{"formula": "MoAl8", "sg": "I4/mmm, tetragonal", "xc": "PET-OMat-S (machine-learned potential)", "energy of formation [eV/atom]": -0.07}